First-principles data

Within PW91, Al4As2Ga3N5 (R3m, #160) is found to have a density of states within about 0.4 eV of the Fermi level of 0.160 states/eV per atom.
Within SevenNet-0 (machine-learned potential), Ca2BiTaO6 (P4/mmm) is found to have a volume of 15.1 Å³/atom.
AsGa4P2Sb (Cm, #8) was studied in PET-OMat-S (machine-learned potential), where its elastic Debye temperature equals 330.8 K.
AuMnS2 (R-3m, #166) was studied in DFT-PBEsol, where its net magnetic moment equals 0.00 μB/atom.
O6PtSeSr2 (C2/m, #12) was studied in DFT-PBEsol, where its bulk modulus equals 64 GPa.
Sc3AlN4 (C2/m) (-1.6% biaxial strain in the (001) plane) was studied in DFT-PBEsol, where its lowest optical phonon at the zone centre (negative if imaginary) equals 189.7 cm⁻¹.
Hf3Ti2Ga3 (P63/mcm) (+1.6% biaxial strain in the (0001) plane) was studied in DFT-r2SCAN (remark: doubtful), where its density of states within about 0.4 eV of the Fermi level equals 0.684 states/eV per atom and its spin polarisation near the Fermi level equals -10.66 %.
CdMnS3Zn (Imm2, #44) (+1.5% biaxial (001) strain at constant perpendicular cell length) was studied in PBE+U, where its largest spin moment on one atom equals 4.495 μB.
NbW2Mo3 (Cmm2) (-3% biaxial strain in the (010) plane) was studied in DFT-PBE, where its theoretical band gap equals 0.00 eV.
AlGa2P3 (P3m1, #156) (-1% isotropic strain within the (0001) plane) was studied in DFT-r2SCAN, where its theoretical smallest direct gap equals 2.488 eV.
Within DFT-PBEsol, BaClF (P4/nmm, #129) (+2.25% isotropic strain within the (001) plane) is found to have a mean electron effective mass of 0.55 m_e.
Within DFT-PBEsol, AlGaHgS4 (P2, #3) is found to have a lattice constant a of 5.509 Å, a lattice constant b of 10.22 Å, a lattice constant c of 5.513 Å, a density of 4.554 g/cm³, a mean distance to the nearest neighbour of 2.310 Å and a β of the conventional cell of 90.00 °.
Within PET-OMat-S (machine-learned potential), Be2F6Zn (C222, #21) is found to have a volume of 15.5 Å³/atom.
TiTaC2 (R-3m) (on the lattice of HfTaC2) was studied in DFT-r2SCAN, where its density of states within about 0.2 eV of the Fermi level equals 0.313 states/eV per atom and its mean Fermi velocity equals 6.624 10⁵ m/s.
Within GFN1-xTB (tight binding), GeSi5N8 (I-4) (-2% uniaxial strain along [110]) is found to have an energy relative to the unstrained cell of 3.669 meV/atom and a uniaxial stress, positive in tension of -5.450 GPa.
Li5O5Ta (C2/m, #12) was studied in PET-OMAD-S+D3(BJ) (machine-learned potential), where its volume equals 9.3 Å³/atom.
A sheet of Zn2PBr was studied in PBEsol+D3(BJ) (remark: doubtful), where its ionization energy equals 3.76 eV.
Within DFT-PBE, In5P4As (I-4) (remark: without LO-TO splitting) is found to have a highest zone-center phonon frequency of 323 cm-1.
Within DFT-PBE, BaO6PbTi2 (Fm-3m, #225) (remark: doubtful: it includes the strain energy of another functional's geometry) is found to have a formation energy of -2.68 eV/atom.
BaNbO6Sc2 (R32, #155) was studied in DFT-PBE, where its density equals 5.037 g/cm³, its mean distance to the nearest neighbour equals 2.030 Å, its lattice constant a equals 5.757 Å, its lattice constant c equals 14.34 Å and its mean distance from the Ba site to its 3 nearest neighbours equals 2.523 Å.
Within DFT (LDA), a 2D sheet of vanadium diselenide (VSe2) is found to have a net magnetic moment of 0.00 μB/atom.
Within DFT-PBE, alpha-magnesium (-3.6% isotropic strain within the (11-20) plane) (remark: doubtful) is found to have a mean Fermi velocity of 9.889 10⁵ m/s and an energy relative to the unstrained cell of 13.25 meV/atom.
C2GaNb (P-3m1, #164) was studied in PET-OMAD-S (machine-learned potential), where its shear modulus (Hill average) equals 63.17 GPa, its Young's modulus (Hill average) equals 169.0 GPa, its elastic constant C11 equals 291.6 GPa, its elastic constant C12 equals 183.7 GPa, its elastic constant C13 equals 111.8 GPa and its elastic constant C33 equals 212.7 GPa.
Within revTPSS, Co5Fe4Ni (P4/mmm, #123) is found to have a density of states within about 0.2 eV of the Fermi level of 0.722 states/eV per atom, a spin polarisation near the Fermi level of -58.55 % and a largest spin moment on one atom of 2.797 μB.
In2TeSe (R3m) was studied in DFT (LDA), where its bulk modulus equals 28 GPa.
Within DFT (LDA), sodium antimonate (NaSbO3) (Cmcm, #63) (remark: doubtful: it includes the strain energy of another functional's geometry) is found to have an energy relative to the Pnma structure of 14.40 meV/atom.
Al2NP (R3m, #160) was studied in DFT-PBE, where its formation energy equals -0.67 eV/atom.
Within DFT-PBEsol, As3Ga3In2P2 (Imm2, #44) (uniaxial strain ∥ [001]: -1.5%) is found to have a longest distance from Ga to its first shell of neighbours of 2.460 Å and a mean transverse strain of 0.502 %.
Within DFT-PBE, a sheet of TiVP2S6 (-0.8% biaxial strain in its plane) (remark: doubtful) is found to have a density of states within about 0.2 eV of the Fermi level of 0.311 states/eV per atom, a spin polarisation near the Fermi level of -99.83 % and a largest spin moment on one atom of 1.723 μB.
Within rev-vdW-DF2, Se2Te2VW (P3m1, #156) (constrained to the WMoSe2Te2 lattice) is found to have a density of states within about 0.4 eV of the Fermi level of 0.364 states/eV per atom, a spin polarisation near the Fermi level of -21.95 % and a largest spin moment on one atom of 0.815 μB.
GeSi2Sn (P-4m2, #115) was studied in vdW-DF-cx, where its formation energy equals 0.12 eV/atom.
Within DFT-PBE, Co6Mn2Pd3V (R-3m, #166) is found to have a net magnetic moment of 1.02 μB/atom.